At the HSE06 level, Ti4InO2S (P-6m2) (on the lattice of Ti4InN2S) shows a calculated band gap of 0.00 eV.
At the PBEsol level, NaOsF6 (R-3) shows a formation energy of -2.06 eV per atom.
At the r²SCAN level, Sc2Se3 (scandium(III) selenide) (R-3c) shows a hole mass (harmonic mean over directions) of 0.339 m_e, a shear modulus (Hill average) of 33.24 GPa, a Young's modulus (Hill average) of 86.42 GPa, an elastic constant C11 of 109.8 GPa and an elastic constant C12 of 50.82 GPa.
At the RS-DDH level, Sr2CdO2Br2 (C2/m) shows a calculated band gap of 5.38 eV.
At the r2SCAN+D3(BJ) level, Sc2AsPSe8 (P1) shows a lowest optical phonon at the zone centre (negative if imaginary) of 44.64 cm⁻¹.
At the r²SCAN level, LaPdGa3 (I4mm) shows a density of 7.537 g/cm³, a mean distance to the nearest neighbour of 2.641 Å, a lattice constant a of 4.356 Å, a lattice constant c of 10.56 Å and a mean distance from the Pd site to its 5 nearest neighbours of 2.498 Å.
At the optB86b-vdW level, ZrVGa (P4/nmm) (remark: doubtful: it includes the strain energy of another functional's geometry) shows a formation energy of -0.40 eV per atom.
At the PBEsol level, Nb5WC3 (P3m1) shows a bulk modulus of 249 GPa.
At the r²SCAN level, Hf4PdPt3Ge4 (P-43m) shows a formation energy of -1.00 eV per atom.
At the TM level, Mg5S2Se2Te (R3m) shows a formation energy of -1.22 eV per atom.
At the r2SCAN+D4 level, chalcopyrite silver aluminum selenide (-1% uniaxial strain along [100]) shows an energy relative to the unstrained cell of 0.266 meV/atom and a uniaxial stress, positive in tension of -0.346 GPa.
According to PBEsol, Mg3Zn4Te7 (R3m) has a volume of 30.1 Å³ per atom.
At the PBEsol level, MgAgBr3 (R-3) shows a hole mass (harmonic mean over directions) of 1.112 m_e, a shear modulus (Hill average) of 6.41 GPa, a Young's modulus (Hill average) of 17.01 GPa, an elastic constant C11 of 51.90 GPa and an elastic constant C12 of 25.82 GPa.
According to PBEsol, HfZrPb4 (P-1) has a density of 12.39 g/cm³, a mean distance to the nearest neighbour of 3.069 Å, a lattice constant a of 6.115 Å, a lattice constant b of 6.117 Å, a lattice constant c of 8.156 Å and a mean distance from Zr to its 12 nearest neighbours of 3.298 Å.
At the LDA level, Cs3RhF6 (R-3) (remark: doubtful) shows an electron effective mass of 1.84 electron masses.
According to PET-MAD-S 1.6 (machine-learned potential), CsAgPo (P4/nmm) (+1% biaxial strain in the (001) plane) (remark: without LO-TO splitting) has a highest zone-center phonon of 86 cm⁻¹.
According to PET-MAD-S 1.6 (machine-learned potential), Sc2Ga3N5 (Imm2) has a volume of 12.5 Å³ per atom.
At the HSE06 level, YNbSe4 (C2/c) (-1% biaxial strain in the (010) plane) shows a calculated band gap of 0.22 eV.
At the PBEsol level, LiYTe2 (P3m1) shows a hole mass (harmonic mean over directions) of 0.331 m_e, a shear modulus (Hill average) of 7.35 GPa, a Young's modulus (Hill average) of 20.42 GPa, an elastic constant C11 of 61.19 GPa and an elastic constant C12 of 19.83 GPa.
According to r²SCAN, Al4CS2O2 (Cmc21) has a hole mass (harmonic mean over directions) of 0.685 m_e and a highest zone-centre vibration of the computed cell of 851.0 cm⁻¹.
According to r²SCAN, MgHg3SeTe3 (R3m) (+0.8% biaxial strain in the (0001) plane) has a strain normal to the (0001) plane of -0.660 %.
According to r2SCAN+D3(BJ), Bi2SnSe5 (P1) (remark: without LO-TO splitting) has a highest zone-center phonon of 246 cm⁻¹.
At the PET-OMat-S (machine-learned potential) level, Al5N2PAs2 (R3m) shows a bulk modulus of 89 GPa.
At the LAK level, TaWTi2C4 (Pmm2) shows a density of states within about 0.2 eV of the Fermi level of 0.611 states/eV per atom.
According to r²SCAN, kesterite Cu2ZnSnSe4 (I-4) (-2% biaxial strain in the (001) plane) has an energy relative to the unstrained cell of 4.407 meV/atom and a mean in-plane stress, positive in tension of -1.565 GPa.
At the rigid-ion Morse (force field) level, CaSiGeO5 (C2/c) shows a volume of 11.1 Å³ per atom.
At the HSE06 level, YCuOS (R-3m) shows a formation energy of -2.23 eV per atom.
According to WC, Ag3Si (Cmmm) (remark: doubtful) has a mean Fermi velocity of 9.178 10⁵ m/s.
According to PBEsol, InAuSn (F-43m) has an elastic constant C44 of 16.04 GPa, a Drude plasma energy (mean over directions) of 6.681 eV, a resistivity times mean free path, ρλ (mean over directions) of 12.57 10⁻¹⁶ Ω m², a Poisson's ratio (Hill average) of 0.395, a longitudinal speed of sound in a polycrystal of 3.137 km/s and a transverse speed of sound in a polycrystal of 1.306 km/s.
According to r²SCAN, MoRu2Ag (P4/mmm) has a volume of 15.1 Å³ per atom.
At the LDA level, TaMo5 (P2/m) shows a density of states within about 0.4 eV of the Fermi level of 0.545 states/eV per atom.
According to PBEsol, CaMgSb (I4/mmm) has an elastic constant C33 of 98.00 GPa, an elastic constant C44 of 24.22 GPa, a Poisson's ratio (Hill average) of 0.228, a longitudinal speed of sound in a polycrystal of 4.686 km/s, a transverse speed of sound in a polycrystal of 2.781 km/s and an elastic Debye temperature of 309.2 K.